Calculated properties

When the sodium magnesium nitride NaMgN (P4/nmm) is calculated with r2SCAN meta-GGA, the V/N is 13.5 Å³ per atom.
We ran r2SCAN+rVV10 on Ga3Al2O10As (R-3) and found that its V/N is 9.9 Å³ per atom.